Computed values

When ordered Mg0.2Cd0.4Hg0.4Te (C2/m, no. 12) (8 GPa) is calculated with SevenNet-l3i5 (machine-learned potential), the V/N is 25.3 A^3/atom.